Simulation summary

[r2SCAN+D3(BJ)] HfNbIn (space group I4mm), (110) surface, 7.5 Å film: calculated energy band gap = 0.0 eV
[r²SCAN] tetragonal In3Sc2Sr (space group P4/mmm), (101) surface, 10.4 Å film: surface energy σ = 1.0 J/m^2
[BEEF-vdW] hexagonal Mg9Si5 (space group P63/m), Li_Si center (site 2 of 3), 1 in 10: substitution energy E_sub = 0.9 eV
[r2SCAN+rVV10] KOsOBr4, Ba substituting for K in a sheet, 1 in 4: vacuum work function = 6.5 eV